Simulation summary

With r2SCAN, we obtain for Au4 Ga3 La2 Zn1 (P4̄m2, no. 115) an imaginary part of the interband dielectric function at 0.5 eV of 87, an imaginary part of the interband dielectric function at 0.75 eV of 46, an imaginary part of the interband dielectric function at 1 eV of 29, an imaginary part of the interband dielectric function at 1.25 eV of 23, an imaginary part of the interband dielectric function at 1.5 eV of 20 and an imaginary part of the interband dielectric function at 2 eV of 16.